Simulation summary

When Al₄PN₃ (space group Pm3̄m) is calculated with r2SCAN (remark: doubtful: the cell and its end members may not have kept one structure), the ΔE_mix vs. Fm3̄m AlN and Fm3̄m AlP is 586.6 meV/atom.